Computed values

Within DFT (PBEsol), cubic SnCu4Ni (F-43m, cubic) (remark: without LO-TO splitting) is found to have a highest zone-center phonon of 371 cm⁻¹. monoclinic Ag2B2SeTe3 (C2, monoclinic) was studied in r2SCAN meta-GGA (remark: without LO-TO splitting), where its highest zone-center phonon equals 546 cm⁻¹.